Computed values

MgY$_{2}$Ge$_{2}$ (P4/mbm)
functional: PBEsol
density of states within about 0.4 eV of the Fermi level: 0.326 states/eV per atom

InGa$_{2}$N$_{3}$ (P3m1), neutral gallium antisite on the indium site (site 1 of 2), 36-atom simulation cell, with respect to the elemental phases
functional: PBEsol
formation energy: -1.6 eV